Task: estimate the HSE06 result for a F interstitial defect neighboring a vanadium substitutional on Si in 4H-silicon carbide (4H polytype, charge +1, spin 1/2, on the quasi-cubic site of Si, about C1 symmetry, nucleus: C with 4 Si at 1.96 to 1.98 Å and 1 V at 2.14 Å, 2.14 Å from the atom with the most spin).
Answer: principal ¹³C hyperfine value (smallest in size) 2.16 MHz, principal ¹³C hyperfine value (middle in size) -6.51 MHz, principal ¹³C hyperfine value (largest in size) -12.2 MHz and core-polarization part of the isotropic ¹³C hyperfine coupling -3.04 MHz